r²SCAN+rVV10 gives GeSi₂S₆ (C2/c) a r2SCAN-BTE κl ∥ a at 300 K of 4.16 W/m·K, a phonon thermal conductivity along b at 300 K from r²SCAN Boltzmann transport calculations of 3.42 W/m·K, a c-axis lattice thermal conductivity at 300 K from the Boltzmann transport equation with r2SCAN of 3.21 W/m·K, a r2SCAN BTE mean free path Λ50 at 50% thermal conductivity accumulation at 300 K of 36.4 nm, a lattice contribution to the thermal conductivity at 300 K (directional average, single isotope per element, r2SCAN + BTE) of 3.63 W/m·K and a 4-phonon to total scattering rate ratio for heat-carrying modes (phonon BTE, r2SCAN, 300 K) of 13.7 %.
r2SCAN gives BaRh₂Si₉ (C2/c) a r2SCAN-BTE κl ∥ a at 300 K of 6.33 W/m·K, a phonon thermal conductivity along b at 300 K from r²SCAN Boltzmann transport calculations of 3.78 W/m·K, a c-axis lattice thermal conductivity at 300 K from the Boltzmann transport equation with r2SCAN of 7.18 W/m·K, a r2SCAN BTE mean free path Λ50 at 50% thermal conductivity accumulation at 300 K of 90.6 nm, a lattice contribution to the thermal conductivity at 300 K (directional average, single isotope per element, r2SCAN + BTE) of 5.81 W/m·K and a four-phonon contribution to the total scattering rate of heat-carrying phonons at 300 K (r2SCAN) of 4.25 %.
r2SCAN gives Ca₂ZnO₃ (P3̄m1) a r2SCAN-BTE κl ∥ a at 300 K of 3.57 W/m·K, a phonon thermal conductivity along b at 300 K from r²SCAN Boltzmann transport calculations of 3.57 W/m·K, a c-axis lattice thermal conductivity at 300 K from the Boltzmann transport equation with r2SCAN of 1.92 W/m·K, a r2SCAN BTE mean free path Λ50 at 50% thermal conductivity accumulation at 300 K of 2.3 nm, a lattice contribution to the thermal conductivity at 300 K (directional average, single isotope per element, r2SCAN + BTE) of 3.04 W/m·K and a 4-phonon to total scattering rate ratio for heat-carrying modes (phonon BTE, r2SCAN, 300 K) of 24.5 %.
r²SCAN+rVV10 gives AcN (P6₃mc) a r2SCAN-BTE κl ∥ a at 300 K of 19.93 W/m·K, a phonon thermal conductivity along b at 300 K from r²SCAN Boltzmann transport calculations of 19.93 W/m·K, a c-axis lattice thermal conductivity at 300 K from the Boltzmann transport equation with r2SCAN of 26.71 W/m·K, a r2SCAN BTE mean free path Λ50 at 50% thermal conductivity accumulation at 300 K of 49.5 nm, a lattice contribution to the thermal conductivity at 300 K (directional average, single isotope per element, r2SCAN + BTE) of 22.21 W/m·K and a 4-phonon to total scattering rate ratio for heat-carrying modes (phonon BTE, r2SCAN, 300 K) of 5.2 %.